SevenNet-l3i5 (machine-learned potential) predicts that Sr2Au (I4/mmm) has a formation energy of -0.5 eV per atom. optB88-vdW predicts that InCuGe (F4̄3m) has a formation energy of 0.3 eV per atom. HSE06 predicts that NiCoTiHf (Amm2) has a formation energy of -0.2 eV per atom. WC predicts that ZnBiS2Cl (C2/m) has a formation energy of -0.8 eV per atom. HSE06 gives GaAg₃Mg₄ (P4/mmm) a formation energy of -0.2 eV per atom. PBEsol predicts that Zn₂SrP₂ (P3̄m1) has a formation energy of -0.7 eV per atom. SevenNet-0 (machine-learned potential) gives Mg8Ir2MnCu (P422) (remark: not the ground state) a formation energy of -0.2 eV per atom. LDA predicts that InCuNi (Imma) (remark: doubtful: it includes the strain energy of another functional's geometry) has a formation energy of 0.1 eV per atom. HSE06 predicts that GaLiSTe (I2₁2₁2₁) has a formation energy of -0.9 eV per atom. LDA predicts that Hg₂OTe (Cm) (remark: doubtful: it includes the strain energy of another functional's geometry) has a formation energy of -0.2 eV per atom. r2SCAN+rVV10 predicts that ZrMo₃Se₈ (P3̄m1) has a formation energy of -0.7 eV per atom. HSE06 gives Sn₂S₂SeTe (P3m1) (remark: doubtful: it includes the strain energy of another functional's geometry) a formation energy of -0.3 eV per atom.